Computed values

Task: estimate the PET-OMat-S (machine-learned potential) result for C5TaV4 (I4/m) (remark: without LO-TO splitting).
Answer: top optical phonon 727 cm-1